SbOI (antimonyl iodide) (space group P4/nmm) by r2SCAN+rVV10 → volume 23.1 Å³ per atom